Calculated properties

formula; symmetry; case; functional; ionization potential [eV]
Ca2Ti3O8; C2/m; (31-1) surface, ending in 2 O over Ti, from the bulk band edges; DFT-HSE06; 7.56